Simulation summary

the aqueous cleavage of the Si-O bond of SiF2-O in the ring SiF2O(SiH2O)3 (a cluster model of SiO2) by HF with H3O⁺ (extra explicit H2O: 3, etchant: 1 mol/L, preassociated, mechanism: associative) was studied in LC-ωPBE-D3(BJ)/SMD//B3LYP-D4 (remark: this method missed its lab check; in ωB97M-V/SMD it lies below a neighboring minimum, so is no barrier from that side), where its ΔG(separated reactants → TS2) at 25 °C (H transfer) equals 47.8 kJ mol⁻¹ and its TS3 free energy vs. free reactants (Si-O bond rupture, 25 °C) equals 49.6 kJ mol⁻¹. Within DFT (r2SCAN), B on Si's site next to interstitial C in diamond cubic Si (Fd-3m) (in its lowest form at each charge) is found to have a defect relaxation volume in charge state -1 at E_F = E_VBM of -4.1 Å^3, a relaxation volume for q = -1, E_F at the CBM of -1.3 Å^3, a lowest (most negative or least positive) strain derivative of the formation energy among defect orientations, (001) biaxial tension, charge state -1, Fermi level at the valence band maximum of -60 meV/%, a maximum dE_f/dε over defect orientations for biaxial tensile strain in the (001) plane, q = -1, E_F at the VBM of 215 meV/%, a strain sensitivity of the defect formation energy under [110] uniaxial tensile stress, signed minimum over orientations (q = -1, Fermi level at VBM) of -28 meV/% and a max ∂E_form/∂ε for [110] uniaxial stress, tension positive, maximum taken over orientations, charge state q = -1, ε_F = VBM of 125 meV/%. Within harmonic transition-state theory on optB88-vdW//rev-vdW-DF2, cyclo[C(CHCH3)CCHCHCH](ads) + O(ads) → cyclo[C(CHCH2)CCHCHCH](ads) + OH(ads) on Ru(10-15) (remark: the same calculation in rev-vdW-DF2 missed its lab check on barriers) is found to have a log10 k_fwd (s⁻¹ per site, unit coverages) at 200 °C of 2.7, a log10 k_fwd (s⁻¹ per site, unit coverages) at 300 °C of 4.4, a log10 k_fwd (s⁻¹ per site, unit coverages) at 400 °C of 5.6 and a common logarithm of the rate constant of the back reaction in s⁻¹ per site, at 300 °C and unit coverages of 2.8. Within PBE0-D3(BJ)//ωB97X-D3(BJ), the formation of the HOCH⁺/H⁻ ion pair in electron collisions with free CH2OH molecules (parent molecule: hydroxymethyl radical) (remark: not checked against measurements) is found to have a thermochemical threshold E_th(0 K) of 11.75 eV. The band of the symmetric C-H stretch of CH3 bonded to N (3 modes per cell) at the reacting site after the step O-H* + Hf(NEtMe)4 → O-Hf(NEtMe)3* + HNEtMe on OH-terminated α-cristobalite SiO2(101) with 4.9 single Si-OH groups per nm² (in-plane cell area of 1.6 nm²) was studied in r2SCAN+rVV10 (remark: such values missed their lab check in r2SCAN+rVV10; the product may have lower forms), where its harmonic vibrational frequency of the band's lowest mode equals 2924 cm^-1 and its highest harmonic frequency in the band equals 2953 cm^-1. Within B2GP-PLYP-D3(BJ)//ωB97X-D3(BJ), gaseous SiH2FI (name: fluoroiodosilane) is found to have an ionisation energy (vertical) of 10.05 eV and a first adiabatic ionization energy of 9.69 eV. Within PBEsol at r2SCAN's lattice, Cl on O's site next to interstitial H in monoclinic ZrO2 (P21/c) (charge +2, at a 3-fold site of O, C1 symmetry, local vibrational mode: the highest of 2, mainly a stretch of O-H) is found to have an ω_harm of 3341 cm^-1. Within optB88-vdW//rev-vdW-DF2, H loss from adsorbed cyclopentadienyl to give cyclo[CCHCHCHCH]* and H* on Mo(110) (remark: the same calculation in rev-vdW-DF2 missed its lab check) is found to have an E_a from the adsorbed reactant of 0.80 eV. Si(OCH2CH3)3-OCH2CH3(aq) hydrolysis via Si–O scission (associative route in pure H₂O, 3 explicit waters in addition to the reactants) was studied in ωB97M-V/SMD//B3LYP-D4 (remark: this method missed its lab check; in ωB97M-V/SMD it lies below a neighboring minimum, so is no barrier from that side), where its Gibbs free energy of TS2 (2 H transfers) relative to the separated reactants at 25 °C equals 96.3 kJ mol⁻¹ and its Gibbs free energy of the third transition state (Si–O cleavage with 2 H transfers) relative to the separated reactants at 25 °C equals 96.9 kJ mol⁻¹. a single W adatom on diamond(111), with one H on each top C atom was studied in DFT (PBEsol) (remark: the same calculation in r2SCAN+rVV10 missed its lab check on metal adatoms; a lower site between the capping atoms may have been missed), where its adsorption energy referenced to the isolated gas-phase atom (negative if bound) equals -0.328 eV. Hydrogen trapped by the titanium vacancy in TiSi2 (Cmcm, No. 63) (H coordination: 2 Si + 2 Ti) was studied in RPBE on rescaled r2SCAN geometries (remark: not checked against measurements), where its ZPE-uncorrected E_bind(H_i–vacancy) with attraction taken as positive equals 0.32 eV and its trapping energy of interstitial hydrogen at the vacancy (positive if trapping is favourable, including r2SCAN zero-point energy) equals 0.35 eV. Within DD-PBE0 on HSE06 geometries, the In_{Hf} defect in monoclinic HfO2 (net charge +1, spin quantum number 1, approx. C1 local symmetry) (remark: a lower, rearranged state exists) is found to have a net unpaired spin on all hafnium atoms combined of -0.06 electrons, a net unpaired spin on all indium atoms combined of 0.00 electrons and a net unpaired spin on all oxygen atoms combined of 2.06 electrons.